First-principles data

- InGaTe [P3m1], -1% uniaxial strain along [0001]: HSE density of states within about 0.2 eV of the Fermi level 0.215 states/eV per atom, mean Fermi velocity 6.992 10⁵ m/s, energy relative to the unstrained cell -0.099 meV/atom, uniaxial stress, positive in tension 0.042 GPa
- La-Ag-Al compound LaAg2Al2 [I4/mmm, no. 139], under biaxial strain of +1.5% in the (110) plane: HSE calculated band gap 0.00 eV
- potassium sodium zinc hydride KNa2ZnH5 [Immm, no. 71], under biaxial strain of -1.5% in the (001) plane: r2SCAN+D3(BJ)-ATM volume 12.3 Å³ per atom
- A15 Mo3Sn [Pm-3n, no. 223], under biaxial strain of +0.8% in the (110) plane: HSE volume 16.4 Å³ per atom
- Ba3S2Se [P-3m1, no. 164]: PET-OMAD-S (machine-learned potential) shear modulus (Hill average) 22.58 GPa, Young's modulus (Hill average) 57.51 GPa, elastic constant C11 71.04 GPa, elastic constant C12 24.17 GPa, elastic constant C13 32.14 GPa, elastic constant C33 61.78 GPa
- Mg-Y-Au-Ga compound MgYAu2Ga2 [P-3m1, no. 164]: rev-vdW-DF2 formation energy -0.65 eV per atom
- barium hafnium titanium oxide Ba3HfTi2O9 [P-3m1, no. 164]: HSE volume 13.2 Å³ per atom
- RaCaBr4 [C2/m]: GGA-PBEsol volume 34.0 Å³ per atom
- lanthanum cadmium oxide La2CdO2 [Fmmm, no. 69]: GGA-PBEsol volume 22.2 Å³ per atom
- rubidium calcium thorium sulfide Rb2CaThS4 [P2/m, no. 10]: r²SCAN volume 29.2 Å³ per atom
- PdGeSi [I4mm, no. 107]: DFT-LDA density of states within about 0.2 eV of the Fermi level 0.477 states/eV per atom, mean Fermi velocity 7.993 10⁵ m/s
- Cr3WSi8 [C222]: GGA-PBEsol density of states within about 0.4 eV of the Fermi level 0.291 states/eV per atom, shear modulus (Hill average) 139.4 GPa, Young's modulus (Hill average) 343.7 GPa, highest zone-centre vibration of the computed cell 484.5 cm⁻¹, Poisson's ratio (Hill average) 0.233, longitudinal speed of sound in a polycrystal 7.867 km/s